Simulation summary

At the GGA-PBEsol level, an anatase cell of 16 TiO2 units with 2 In and 1 Mo occupying Ti positions (lowest arrangement found, stress-free, space group C2, the ideal anatase cell's axes a ≤ b, single domain at 0 K and fixed strain) (remark: the same calculation in r2SCAN+rVV10 missed its lab check; functionals disagree over twofold along one direction; functionals disagree on whether it's polar; the cell is polar, so this may be a frozen ferroelectric's response) shows a mean static permittivity of 49.0, a static permittivity along a of 60.4, a static permittivity along b of 60.4 and a static permittivity along c of 26.0.
According to rev-vdW-DF2, CH2C(O)CHC(CH)O* dissociation into CH2C(O)CHCO* and CH* on Pt(111) (remark: not checked against measurements) has a reaction energy (each species adsorbed separately) of -0.70 eV.
According to LAK + Landauer transport, Ru at the Σ19 (331)[1-10] symmetric tilt grain boundary in fcc Cu (substituting for Cu, 3.59 solute atoms per nm²) (remark: the same calculation in r2SCAN missed its lab check on pure metals' clean boundaries; may not be converged) has a specific resistance added to the clean boundary's of 0.275 fΩ m², a specific resistance of 0.538 fΩ m², a mean electron reflection probability of 38.4 % and a Landauer conductance per area of 0.7126 ×10¹⁵ S/m².
At the LC-ωPBE-D3(BJ)/SMD//B3LYP-D4 level, the aqueous-phase reaction SiH3-SiH3 + OH⁻ (Si–Si cleavage, Si cluster model) (1 further explicit water, etchant at 1 mol/L, associative path) (remark: this method missed its lab check; with so few waters the separated reactants lie too high, so the etchant seems too reactive) shows a Gibbs energy of the product complex relative to the separated reactants (25 °C) of -75.1 kJ/mol.
At the r²SCAN on HSE06 geometries level, a Ti_Si-Be_Si pair in 4H-CSi (4H polytype, charge -1, spin 1/2, on the hexagonal site of Si and the quasi-cubic site of Si, about C1 symmetry, nucleus: C with 3 Si at 1.86 Å, with the most spin) (remark: in a test radical the isotropic part was over 25% off the all-electron value) shows an isotropic ¹³C hyperfine coupling a of 108 MHz and an axial ¹³C hyperfine coupling b (A∥ = a + 2b) of 51.0 MHz.
At the ωB97M-V/SMD//B3LYP-D4 level, the Si–O bond-breaking reaction of the OH⁻ anion with the gallium silicate cluster SiF3-OGa(OH)2(H2O) in water (3 further explicit waters, etchant at 1 mol/L, associative path) (remark: this method missed its lab check; the vibrations don't confirm a saddle; includes the metal's uptake of water; the metal may hold too few waters; forms with a further bridge, which can be much lower, were left out) shows a Gibbs energy of the fourth transition state relative to the separated reactants (Si-O breaks and H transfer, 25 °C) of -37.1 kJ/mol.
At the CCSD(T)//ωB97X-D3(BJ) level, the gas-phase ligand exchange WH3F3 + AlH3 → WH4F2 + AlH2F (remark: not checked against measurements) shows a reaction enthalpy at 298 K of -70.1 kJ/mol.
According to GGA-PBEsol, P21/c Hf0.5Zr0.5O2 with 6.25% of the cations replaced by Sn (clamped to the polar phase's (111) plane at +2% biaxial strain, in its own lowest orientation, one quasi-random Hf15Zr15Sn2O64 cell) (remark: not checked against measurements) has a computed band gap (counting any defect levels) of 3.7 eV.